Task: estimate the MACE-MPA-0 (machine-learned potential) result for Ag<sub>2</sub>TiGaO<sub>4</sub> (space group C2/m, no. 12).
Answer: bulk modulus B<sub>0</sub> 126 GPa

Q: What does HSE06+D3(BJ) give for C<sub>7</sub>H<sub>11</sub>NO<sub>4</sub> (space group P2<sub>1</sub>, no. 4) (at 2 GPa)?
A: The theoretical band gap E<sub>g</sub> is 6.29 eV.

Task: estimate the HSE06 result for NpAu<sub>2</sub>Ge<sub>2</sub> (space group I4/mmm, no. 139) (+0.75% uniaxial strain parallel to [100]) (remark: not the ground state; doubtful: the cells may be in different spin or electronic states, so their differences needn't come from the stated change).
Answer: magnetization M 0.80 μB per atom

Q: What does HSE06 give for Nb<sub>4</sub>Mn<sub>4</sub>Ni<sub>4</sub>Al<sub>3</sub>Ga (space group P-43m, no. 215)?
A: The theoretical band gap E<sub>g</sub> is 0.00 eV.

Task: estimate the r2SCAN result for LiAuF2 (space group R-3m).
Answer: formation energy -2.03 eV atom⁻¹

Task: estimate the LDA result for CO<sub>2</sub> (carbon dioxide) (space group Pbcn, no. 60) (at 1 GPa) (remark: doubtful).
Answer: hole effective mass (harmonic mean over directions) 2.956 m₀

Task: estimate the PET-OMat-S (machine-learned potential) result for AgAl<sub>2</sub>S<sub>3</sub>I (space group Cm, no. 8).
Answer: VRH shear modulus G 17.30 GPa, E<sub>Hill</sub> 44.67 GPa, isotropic Poisson ratio (VRH) 0.291, longitudinal acoustic velocity (polycrystalline average) 4.018 km/s, transverse sound velocity v<sub>t</sub> of the polycrystalline aggregate 2.181 km/s and Debye temperature derived from elastic moduli 247.4 K

Task: estimate the PBEsol result for C11b NbSi2 (space group I4/mmm) (+4.5% shear strain between [100] and [001]).
Answer: density of states within about 0.2 eV of the Fermi energy 0.319 states/eV per atom, mean Fermi velocity ⟨v<sub>F</sub>⟩ 6.663 10⁵ m/s, energy difference ΔE with respect to the unstrained lattice 16.68 meV/atom and shearing stress 8.355 GPa